r2SCAN+U run on TiNiSr2O6 (Fm-3m) finished: formation energy = -2.60 eV atom⁻¹
r2SCAN+rVV10 run on C12H16ClN (P21) finished: formation energy = -0.07 eV atom⁻¹
r2SCAN+U run on CrMnCuO4 (Imma) finished: formation energy = -1.81 eV atom⁻¹
r2SCAN+rVV10 run on La8As3Se4S (R-3m) finished: formation energy = -2.17 eV atom⁻¹